Relaxed structures from a DFT study of these cases:
- an As vacancy with added H near the interface of Al2O3 on Ga-terminated GaAs(001)
- an As vacancy near the interface of Al2O3 on Ga-terminated GaAs(001)

They can include metastable forms and reference structures, such as a clean host or a free molecule. Learned potentials proposed many of the starting structures, and made any amorphous part.

A periodic cell (Al56As47Ga56H3O95), relaxed in HSE06:
257
Lattice="11.3358 0 0 0 11.3358 0 -0.0466 0.1965 31.2178" pbc="T T T"
Ga 8.625 8.726 0.158
Ga 2.578 8.852 0.203
Ga 8.149 2.779 0.299
Ga 0.099 11.292 0.288
Ga 5.242 0.514 0.42
Ga 5.676 5.476 0.397
Ga 2.919 3.042 0.818
As 9.781 4.348 1.4
As 6.987 7.301 1.448
As 1.241 7.198 1.466
As 4.063 10.127 1.667
As 9.859 10.101 1.724
As 1.317 1.506 1.767
As 6.909 1.485 1.868
As 4.327 4.446 2.082
Ga 8.395 5.798 2.912
Ga 11.18 3.021 3
Ga 11.255 8.577 3.044
Ga 5.553 8.664 2.982
Ga 2.634 5.893 3.074
Ga 2.714 0.133 3.204
Ga 8.401 0.078 3.189
Ga 5.677 2.958 3.395
As 9.788 7.178 4.432
As 9.791 1.613 4.489
As 1.26 4.402 4.468
As 4.106 7.297 4.456
As 1.272 10.023 4.524
As 6.93 10.009 4.517
As 4.126 1.536 4.62
As 7.093 4.486 4.576
Ga 11.191 0.147 5.903
Ga 2.667 2.99 5.946
Ga 11.189 5.801 5.917
Ga 5.525 5.854 5.893
Ga 8.368 8.586 5.896
Ga 5.542 0.106 5.997
Ga 8.427 3.006 5.988
Ga 2.71 8.659 5.953
As 1.256 1.55 7.348
As 4.111 4.421 7.31
As 1.27 7.231 7.336
As 6.93 7.236 7.349
As 9.764 10.048 7.295
As 6.96 1.578 7.351
As 9.812 4.414 7.401
As 4.103 10.047 7.399
Ga 8.364 0.124 8.744
Ga 2.656 0.128 8.796
Ga 5.509 2.998 8.76
Ga 11.189 2.953 8.799
Ga 2.697 5.819 8.753
Ga 8.346 5.83 8.781
Ga 5.521 8.634 8.811
Ga 11.17 8.653 8.758
As 9.754 1.522 10.189
As 4.096 1.551 10.16
As 1.275 4.4 10.153
As 6.918 4.43 10.182
As 4.08 7.223 10.213
As 9.746 7.263 10.205
As 1.208 10.058 10.219
As 6.958 10.066 10.178
Ga 5.527 0.135 11.583
Ga 8.303 2.949 11.559
Ga 2.652 2.953 11.556
Ga 11.18 5.807 11.568
Ga 2.625 8.624 11.63
Ga 11.118 0.119 11.691
Ga 5.535 5.857 11.654
Ga 8.339 8.684 11.67
As 4.09 4.338 12.938
As 9.777 4.342 12.931
As 1.228 1.594 13.022
As 6.907 1.577 13.003
As 4.091 10.044 12.954
As 1.203 7.172 13.074
As 6.895 7.332 13.111
As 9.662 10.112 13.187
Ga 2.774 0.233 14.34
Ga 8.377 5.775 14.285
Ga 5.355 2.864 14.424
Ga 2.662 5.637 14.375
Ga 11.172 3.021 14.477
Ga 11.149 8.661 14.509
Ga 5.422 8.752 14.626
Ga 8.148 0.197 14.66
As 6.878 4.401 15.612
As 1.452 10.034 15.703
As 4.048 7.033 15.75
As 9.77 1.648 15.937
As 9.849 6.928 15.86
As 4.188 1.364 15.98
As 1.404 4.228 15.96
Ga 6.191 10.692 15.952
Ga 0.062 0.168 17.001
Ga 8.281 3.224 17.129
Ga 5.566 5.746 17.141
Ga 2.684 8.409 17.15
Ga 0.321 5.945 17.326
Ga 2.436 2.591 17.582
O 6.332 11.013 17.73
H 6.862 1.218 17.825
Ga 8.659 6.559 17.916
O 1.037 7.657 17.856
O 7.059 2.152 18.141
O 6.79 6.904 18.092
O 1.241 1.181 18.19
O 8.92 4.565 18.333
H 4.91 4.788 18.258
O 3.98 8.751 18.436
O 10.952 10.41 18.437
Al 0.11 8.761 18.938
O 0.098 5.081 18.984
O 9.767 7.619 19.021
O 2.783 3.761 19.052
Al 5.76 10.717 19.282
O 1.673 9.809 19.595
Al 0.913 11.409 19.594
Al 10.077 3.996 19.695
Al 6.241 7.521 19.695
Al 7.086 2.225 19.921
Al 3.317 9.426 19.863
Al 4.37 3.883 20.075
O 6.382 9.262 20.135
O 8.919 2.395 20.168
O 6.441 3.887 20.228
Al 1.457 4.72 20.163
O 4.213 10.932 20.162
O 6.821 0.464 20.272
O 0.254 3.11 20.43
O 5.112 6.352 20.407
O 1.94 6.721 20.379
O 7.681 6.867 20.528
O 4.594 2.25 20.597
Al 9.244 7.694 20.718
O 11.193 8.547 20.766
O 10.84 11.407 20.788
O 1.947 0.925 20.967
O 9.205 4.841 21.024
Al 7.423 5.172 20.958
Al 3.538 6.671 21.101
Al 3.716 0.936 21.234
O 3.183 4.734 21.238
Al 9.687 1.311 21.287
O 3.867 8.505 21.255
O 8.825 9.329 21.271
Al 7.441 10.435 21.275
Al 0.638 7.064 21.546
Al 0.964 2.18 21.744
Al 10.447 9.927 21.68
O 0.476 5.265 21.755
O 8.548 0.33 22.186
O 10.01 7.031 22.238
Al 10.145 5.181 22.523
Al 5.016 9.061 22.498
O 10.747 1.854 22.635
O 6.894 5.187 22.639
O 6.425 10.191 22.76
O 2.014 2.968 22.905
O 4.072 0.586 23.026
O 3.531 6.563 22.962
O 6.118 7.763 23.048
Al 2.916 4.569 23.069
O 6.715 2.077 23.208
O 1.074 7.677 23.16
Al 5.431 6.089 23.301
O 9.08 3.823 23.435
O 10.821 9.834 23.375
O 4.635 4.399 23.49
Al 7.295 3.738 23.576
O 3.739 9.277 23.724
Al 7.728 0.395 23.773
Al 10.699 7.524 23.934
Al 5.271 1.472 24.036
Al 2.644 7.815 23.972
Al 9.909 2.422 24.071
Al 7.244 8.788 24.083
O 1.582 0.728 24.238
O 10.738 5.747 24.155
Al 3.072 10.886 24.315
O 8.293 10.175 24.475
Al 0.435 10.754 24.53
Al 1.603 2.702 24.658
O 2.12 4.529 24.747
O 8.823 7.801 24.688
O 8.777 1.393 24.887
O 5.277 6.239 25.045
O 6.423 0.477 25.116
O 11.195 3.043 25.056
O 1.777 9.719 25.051
O 4.518 2.555 25.193
O 6.76 4.115 25.191
Al 4.959 4.37 25.265
Al 10.89 4.741 25.531
Al 9.534 9.416 25.486
O 11.031 8.193 25.616
O 6.153 8.933 25.56
O 2.33 7.17 25.659
O 4.028 11.402 25.741
O 10.625 10.828 25.859
Al 5.855 7.31 26.274
Al 1.334 8.511 26.287
Al 5.642 10.511 26.279
Al 7.762 1.171 26.433
O 2.026 2.278 26.388
O 9.367 5.108 26.385
Al 2.303 5.447 26.41
Al 3.701 1.708 26.466
Al 8.958 7.12 26.519
O 3.908 4.693 26.631
Al 7.566 4.573 26.728
O 7.337 6.506 26.751
O 0.576 5.138 26.889
O 7.904 2.786 27.073
O 8.881 8.935 27.068
O 6.647 11.487 27.544
O 4.677 7.253 27.568
Al 10.515 11.119 27.593
O 4.774 9.865 27.744
O 9.025 0.675 27.828
Al 0.835 2.333 27.76
O 6.096 4.559 27.835
O 2.079 9.074 27.789
O 9.897 6.931 28.023
O 0.672 0.596 28.053
O 4.364 1.686 28.076
O 10.628 3.137 28.051
Al 10.321 5.174 28.158
Al 4.502 5.54 28.167
O 2.692 5.67 28.401
Al 3.739 8.542 28.356
Al 8.97 2.672 28.479
O 10.996 9.721 28.518
Al 4.826 11.334 28.684
O 8.591 4.521 28.826
Al 9.636 8.58 28.77
Al 1.426 10.41 28.919
O 1.906 2.952 29.024
O 3.031 11.362 29.235
Al 7.673 11.464 29.195
Al 3.167 1.791 29.421
Al 6.883 4.84 29.356
Al 1.716 4.753 29.522
O 0.038 5.351 29.627
O 8.388 9.847 29.689
O 5.399 5.828 29.78
O 8.235 1.862 29.904
O 3.531 8.495 30.039
O 5.983 11.465 30.015
H 10.703 0.934 30.343
O 9.76 7.763 30.476
O 1.191 10.203 30.692
O 3.977 2.051 30.941
O 6.9 4.295 31.005
O 2.25 4.64 31.114
Ga 10.829 6.314 31.163

A periodic cell (Al56As48Ga56H2O95), relaxed in r2SCAN:
257
Lattice="11.3358 0 0 0 11.3358 0 -0.0466 0.1965 31.2178" pbc="T T T"
Ga 8.643 8.723 0.184
Ga 2.582 8.831 0.232
Ga 8.173 2.768 0.282
Ga 0.116 11.283 0.307
Ga 5.703 5.45 0.376
Ga 5.275 0.507 0.458
Ga 2.95 3.035 0.858
As 9.815 4.325 1.402
As 7.016 7.276 1.443
As 1.268 7.169 1.479
As 4.1 10.105 1.676
As 9.898 10.085 1.742
As 1.361 1.482 1.783
As 6.963 1.477 1.875
As 4.38 4.439 2.086
Ga 8.443 5.787 2.907
Ga 11.235 3.011 2.998
Ga 5.607 8.65 2.98
Ga 11.309 8.567 3.048
Ga 2.691 5.887 3.074
Ga 2.773 0.121 3.213
Ga 8.459 0.073 3.195
Ga 5.74 2.958 3.39
As 9.851 7.165 4.431
As 9.864 1.597 4.491
As 1.33 4.386 4.466
As 4.176 7.282 4.457
As 1.34 10.008 4.528
As 7.005 9.988 4.517
As 4.199 1.53 4.617
As 7.161 4.474 4.577
Ga 11.278 0.143 5.901
Ga 2.754 2.988 5.944
Ga 11.271 5.797 5.903
Ga 5.608 5.852 5.89
Ga 8.457 8.579 5.903
Ga 2.797 8.654 5.943
Ga 5.636 0.107 5.975
Ga 8.512 2.998 5.973
As 1.354 1.541 7.347
As 7.063 1.566 7.34
As 4.209 4.417 7.311
As 1.369 7.218 7.32
As 9.871 10.043 7.302
As 9.907 4.395 7.379
As 7.027 7.217 7.352
As 4.208 10.048 7.37
Ga 8.483 0.134 8.739
Ga 5.627 2.993 8.742
Ga 2.801 5.823 8.745
Ga 11.304 8.651 8.747
Ga 2.789 0.13 8.77
Ga 11.294 2.959 8.782
Ga 8.451 5.793 8.765
Ga 5.635 8.653 8.779
As 4.224 1.555 10.143
As 1.391 4.39 10.137
As 9.875 7.23 10.145
As 9.88 1.531 10.191
As 7.043 4.386 10.194
As 4.2 7.255 10.176
As 1.387 10.046 10.203
As 7.078 10.071 10.16
Ga 2.783 2.954 11.536
Ga 11.31 5.814 11.538
Ga -0.018 0.141 11.626
Ga 5.67 0.162 11.563
Ga 8.445 2.93 11.617
Ga 5.643 5.87 11.577
Ga 8.482 8.646 11.583
Ga 2.801 8.637 11.666
As 4.172 4.423 12.871
As 9.923 4.375 12.934
As 1.407 1.579 13.02
As 1.342 7.176 13.038
As 7.05 7.29 13.02
As 9.922 10.013 13.016
As 4.29 10.101 13
As 7.024 1.532 13.071
Ga 5.539 3.09 14.328
Ga 8.519 5.807 14.297
Ga 2.928 0.22 14.407
Ga -0.018 3.024 14.432
Ga 2.758 5.683 14.394
Ga 8.483 11.367 14.438
Ga -0.018 8.622 14.506
Ga 5.668 8.734 14.52
As 7.041 4.465 15.632
As 9.907 1.522 15.744
As 4.155 7.167 15.691
As 1.61 10.021 15.765
As 4.133 1.81 15.855
As 9.864 7.099 15.873
As 1.385 4.339 15.983
As 7.163 10.049 16.044
Ga 0.191 0.203 16.965
Ga 5.879 0.615 17.002
Ga 8.353 2.948 16.96
Ga 5.699 5.912 17.053
Ga 2.744 8.354 17.284
Ga 0.146 5.956 17.382
Ga 8.29 8.128 17.443
Ga 2.41 2.694 17.63
O 7.126 1.815 17.89
O 6.613 7.363 17.934
O 1.012 7.638 17.938
O 9.206 4.017 18.091
H 4.974 5.036 18.11
O 1.265 1.242 18.215
O 4.683 11.417 18.246
O 10.984 10.479 18.38
O 4.041 8.412 18.687
O 9.505 8.014 18.918
Al 0.023 8.82 18.913
O 0.101 5.036 18.986
O 2.803 3.757 19.139
Al 5.843 7.888 19.533
O 1.751 9.812 19.499
Al 7.227 2.144 19.648
Al 9.95 3.932 19.64
Al 0.932 11.382 19.6
Al 5.368 10.912 19.677
O 6.441 9.529 19.912
O 6.386 3.648 20.024
Al 3.148 8.965 20.128
O 8.948 2.317 20.162
Al 4.39 3.805 20.216
Al 1.302 4.479 20.211
O 6.677 0.595 20.334
O 7.222 6.961 20.404
O 0.193 3.063 20.545
O 4.962 5.531 20.561
Al 8.869 7.642 20.613
O 2.238 7.426 20.678
O 11.179 8.561 20.712
O 8.954 4.968 20.793
Al 6.969 5.211 20.772
O 10.79 11.331 20.762
O 4.286 2.236 20.933
O 4.09 10.524 20.905
O 4.593 8.05 21.037
O 1.838 0.821 21.065
Al 3.602 6.447 21.226
O 8.717 9.318 21.221
Al 7.412 10.498 21.204
Al 9.678 1.25 21.304
O 2.717 4.805 21.374
Al 3.551 0.83 21.522
O 0.256 5.484 21.493
Al 0.679 7.199 21.496
Al 10.342 9.849 21.647
Al 0.899 2.088 21.842
O 8.514 0.3 22.175
O 9.689 7.113 22.2
Al 9.926 5.293 22.326
Al 5.051 9.082 22.437
O 6.755 5.147 22.56
O 10.705 1.735 22.693
O 6.428 10.219 22.732
O 1.931 2.887 23.001
O 3.544 6.583 23.047
O 6.66 2.04 23.217
O 9.017 3.777 23.242
Al 2.791 4.503 23.175
O 0.964 7.633 23.183
O 6.098 7.77 23.166
O 3.979 0.611 23.256
Al 5.393 6.088 23.383
O 10.734 9.754 23.357
Al 7.244 3.716 23.472
O 3.621 9.274 23.523
O 4.512 4.367 23.571
Al 7.651 0.346 23.746
Al 10.545 7.509 23.873
Al 9.817 2.43 24.042
O 10.612 5.715 24.013
Al 2.553 7.824 23.973
Al 5.253 1.496 24.106
Al 7.217 8.761 24.137
O 1.502 0.664 24.312
Al 3.025 10.836 24.386
O 8.249 10.161 24.517
Al 0.368 10.671 24.505
Al 1.477 2.614 24.726
O 8.753 7.777 24.734
O 1.928 4.516 24.793
O 8.713 1.369 24.86
O 1.735 9.616 25.021
O 6.367 0.437 25.144
O 11.087 3.028 25.068
O 6.782 4.102 25.128
O 5.294 6.182 25.126
O 4.557 2.526 25.329
Al 4.968 4.332 25.328
Al 10.904 4.779 25.434
Al 9.478 9.383 25.525
O 10.959 8.121 25.622
O 6.109 8.918 25.616
O 2.292 7.139 25.669
O 10.605 10.767 25.871
O 3.945 11.321 25.859
O 9.363 5.116 26.336
Al 5.852 7.289 26.329
Al 1.266 8.449 26.308
Al 5.608 10.488 26.336
Al 7.73 1.143 26.412
O 1.988 2.253 26.432
Al 2.24 5.435 26.431
Al 3.666 1.66 26.53
Al 8.959 7.082 26.539
O 3.83 4.667 26.629
Al 7.572 4.553 26.683
O 7.333 6.486 26.818
O 0.507 5.172 26.881
O 7.891 2.763 27.048
O 8.848 8.914 27.113
O 4.639 7.214 27.59
Al 10.501 11.082 27.6
O 6.632 11.472 27.575
O 9.018 0.656 27.828
Al 0.816 2.292 27.816
O 6.056 4.515 27.781
O 2.056 9.041 27.793
O 4.78 9.822 27.824
O 0.659 0.555 28.083
O 4.338 1.657 28.139
O 10.623 3.117 28.067
Al 10.331 5.149 28.13
O 9.891 6.905 28.054
Al 4.454 5.495 28.159
O 2.649 5.637 28.433
Al 3.714 8.504 28.379
Al 8.958 2.647 28.455
O 10.984 9.686 28.536
Al 4.81 11.302 28.742
O 8.573 4.495 28.784
Al 9.621 8.548 28.791
Al 1.407 10.368 28.942
O 1.885 2.913 29.086
Al 7.669 11.445 29.203
Al 6.864 4.797 29.306
O 3.012 11.323 29.299
Al 3.151 1.757 29.485
Al 1.7 4.718 29.572
O 0.022 5.313 29.64
O 8.392 9.835 29.719
O 5.376 5.769 29.764
O 8.233 1.848 29.899
O 3.505 8.444 30.066
O 5.99 11.447 30.054
H 10.725 0.943 30.38
O 9.772 7.749 30.505
O 1.172 10.16 30.721
O 4.001 2.039 30.983
O 6.92 4.275 30.976
O 2.237 4.626 31.169
Ga 10.834 6.294 31.165

A periodic cell (Al56As48Ga56H2O95), relaxed in r2SCAN:
257
Lattice="11.3358 0 0 0 11.3358 0 -0.0466 0.1965 31.2178" pbc="T T T"
Ga 8.655 8.739 0.157
Ga 2.603 8.863 0.198
Ga 8.178 2.779 0.294
Ga 0.126 11.297 0.298
Ga 5.267 0.522 0.421
Ga 5.705 5.464 0.397
Ga 2.943 3.046 0.828
As 9.821 4.338 1.402
As 1.283 7.192 1.474
As 7.023 7.285 1.455
As 4.103 10.117 1.673
As 9.896 10.09 1.739
As 1.357 1.494 1.784
As 6.949 1.471 1.872
As 4.365 4.431 2.092
Ga 8.432 5.776 2.921
Ga 11.213 3.001 3.014
Ga 5.59 8.641 2.992
Ga 2.672 5.872 3.087
Ga 11.29 8.557 3.054
Ga 2.752 0.111 3.217
Ga 8.433 0.055 3.201
Ga 5.711 2.934 3.401
As 9.832 1.578 4.513
As 1.302 4.371 4.492
As 9.83 7.147 4.454
As 4.149 7.264 4.48
As 1.313 9.994 4.543
As 6.979 9.969 4.543
As 4.169 1.505 4.645
As 7.131 4.449 4.594
Ga 11.23 0.105 5.929
Ga 5.563 5.809 5.919
Ga 11.226 5.761 5.939
Ga 8.411 8.537 5.933
Ga 5.589 0.066 6.013
Ga 2.704 2.95 5.977
Ga 8.459 2.962 6.006
Ga 2.748 8.621 5.97
As 9.815 9.999 7.339
As 1.298 1.497 7.391
As 7.007 1.523 7.388
As 4.155 4.37 7.355
As 9.851 4.355 7.424
As 1.314 7.185 7.364
As 6.976 7.165 7.395
As 4.154 9.999 7.417
Ga 2.717 0.068 8.823
Ga 8.41 0.067 8.789
Ga 5.546 2.924 8.802
Ga 11.211 2.892 8.832
Ga 8.381 5.73 8.832
Ga 2.733 5.77 8.788
Ga 5.566 8.581 8.831
Ga 11.226 8.597 8.8
As 4.143 1.474 10.225
As 1.307 4.334 10.179
As 4.129 7.177 10.248
As 9.783 7.191 10.222
As 6.994 10.004 10.217
As 9.799 1.451 10.261
As 6.968 4.296 10.263
As 1.3 9.989 10.266
Ga 2.672 2.885 11.586
Ga 11.204 5.734 11.583
Ga 8.31 2.783 11.707
Ga 5.574 5.778 11.655
Ga 2.707 8.568 11.718
Ga 8.382 8.607 11.686
Ga 5.574 11.384 11.658
Ga 11.216 11.387 11.721
As 4.102 4.287 12.944
As 9.79 4.274 12.955
As 1.29 1.538 13.115
As 1.251 7.083 13.085
As 6.932 7.237 13.108
As 4.2 9.97 13.108
As 6.948 1.322 13.226
As 9.767 10.01 13.158
Ga 8.418 5.727 14.319
Ga 2.816 0.131 14.445
Ga 5.423 2.858 14.383
Ga 2.677 5.578 14.412
Ga 11.128 2.961 14.514
Ga 11.215 8.578 14.495
Ga 5.535 8.596 14.727
Ga 8.322 11.192 14.868
As 6.859 4.364 15.598
As 4.01 6.978 15.814
As 1.425 10.008 15.762
As 9.771 6.993 15.883
As 9.698 1.614 15.982
As 1.267 4.284 15.962
As 3.94 1.752 16.081
Ga 6.849 9.861 16.424
Ga 11.306 0.144 17.004
Ga 8.124 3.131 17.177
Ga 5.499 5.622 17.154
Ga 2.631 8.374 17.192
As 5.73 0.713 17.285
Ga 0.179 5.958 17.368
Ga 2.156 2.744 17.659
Ga 8.606 6.505 17.944
O 0.978 7.64 17.879
O 6.751 6.718 18.009
O 6.709 2.138 18.07
O 1.105 1.241 18.185
H 4.755 4.644 18.207
O 8.851 4.53 18.264
O 6.609 9.378 18.275
O 10.777 10.385 18.366
O 3.882 8.81 18.473
Al 0.022 8.798 18.913
O 0.051 4.946 18.99
O 9.784 7.568 18.995
O 2.629 3.791 19.15
Al 5.675 10.579 19.306
Al 6.223 7.803 19.438
O 1.559 9.896 19.51
Al 0.848 0.17 19.614
Al 9.876 3.952 19.692
Al 6.743 2.229 19.93
Al 3.172 9.485 19.892
Al 4.383 3.966 20.015
O 8.588 2.438 20.126
O 6.298 4.047 20.144
Al 1.5 4.962 20.116
O 6.748 0.403 20.186
O 5.084 6.592 20.218
O 4.106 10.956 20.181
O 1.902 6.766 20.337
O 4.706 2.26 20.437
O 7.623 7.027 20.363
O 11.034 2.795 20.554
O 6.063 9.298 20.638
Al 9.205 7.755 20.68
O 11.133 8.621 20.742
O 10.782 11.464 20.733
O 1.929 1.061 20.911
O 9.082 4.955 20.945
Al 7.286 5.352 20.851
Al 3.556 6.775 21.049
Al 3.715 1.017 21.181
Al 9.7 1.513 21.188
O 3.263 4.845 21.198
O 8.759 9.386 21.226
O 3.63 8.565 21.295
Al 7.414 10.542 21.325
Al 0.574 7.127 21.516
O 0.426 5.256 21.632
Al 10.355 10.034 21.662
Al 0.868 2.191 21.783
O 8.576 0.421 22.137
O 9.998 7.063 22.186
Al 5.101 9.146 22.268
Al 10.086 5.207 22.445
O 6.875 5.291 22.573
O 10.773 1.708 22.766
O 1.97 3.077 22.831
O 3.556 6.617 22.935
O 6.495 10.347 22.887
O 4.087 0.726 22.966
Al 2.951 4.656 23.044
O 6.129 7.859 23.035
O 6.705 2.155 23.136
O 1.076 7.692 23.115
O 9.094 3.822 23.322
Al 5.439 6.195 23.301
O 10.818 9.877 23.338
Al 7.296 3.813 23.483
O 4.66 4.454 23.475
O 3.839 9.385 23.626
Al 7.739 0.424 23.743
Al 10.692 7.554 23.907
Al 2.682 7.951 23.883
Al 5.3 1.551 24.012
Al 9.912 2.449 24.077
O 10.729 5.764 24.082
Al 7.227 8.904 24.07
O 1.644 0.799 24.2
Al 3.13 10.944 24.24
Al 0.461 10.836 24.446
O 8.339 10.245 24.511
Al 1.611 2.763 24.618
O 2.139 4.587 24.713
O 8.858 7.854 24.668
O 8.76 1.453 24.884
O 1.81 9.745 24.923
O 11.204 3.106 25.044
O 5.313 6.291 25.044
O 6.434 0.567 25.12
O 6.809 4.172 25.132
O 4.548 2.617 25.189
Al 4.996 4.425 25.248
Al 10.919 4.807 25.495
Al 9.588 9.465 25.466
O 2.391 7.241 25.594
O 11.07 8.22 25.589
O 6.181 8.996 25.573
O 4.035 11.452 25.709
O 10.705 10.871 25.834
Al 1.382 8.571 26.215
Al 5.887 7.371 26.268
Al 5.647 10.574 26.256
Al 7.762 1.225 26.413
Al 3.714 1.757 26.443
O 2.042 2.341 26.36
O 9.396 5.155 26.364
Al 2.333 5.522 26.356
Al 8.99 7.177 26.501
O 3.928 4.754 26.61
Al 7.593 4.624 26.682
O 7.37 6.559 26.74
O 0.607 5.222 26.853
O 7.922 2.841 27.07
O 8.934 8.994 27.058
O 6.661 0.198 27.551
O 4.711 7.298 27.566
Al 10.552 11.165 27.566
Al 0.869 2.382 27.74
O 2.099 9.136 27.736
O 4.782 9.916 27.725
O 9.054 0.716 27.813
O 6.129 4.61 27.809
O 10.662 3.19 28.033
O 9.923 6.973 28.017
O 0.705 0.648 28.052
O 4.378 1.726 28.06
Al 10.355 5.218 28.143
Al 4.527 5.583 28.155
Al 3.751 8.586 28.325
O 2.728 5.721 28.417
Al 9.003 2.713 28.466
O 11.022 9.78 28.528
Al 4.861 11.378 28.672
O 8.637 4.558 28.844
Al 9.674 8.621 28.76
Al 1.452 10.45 28.909
O 1.937 2.994 29.018
O 3.059 11.394 29.246
Al 7.705 11.491 29.181
Al 6.919 4.859 29.343
Al 3.192 1.826 29.416
Al 1.758 4.79 29.527
O 0.075 5.387 29.619
O 8.415 9.869 29.692
O 5.429 5.845 29.783
O 8.267 1.887 29.896
O 3.53 8.524 30.013
O 6.01 11.492 30.017
H 10.722 0.954 30.377
O 9.802 7.788 30.48
O 1.218 10.217 30.695
O 4.008 2.072 30.944
O 6.917 4.282 30.994
O 2.264 4.65 31.136
Ga 10.86 6.329 31.158
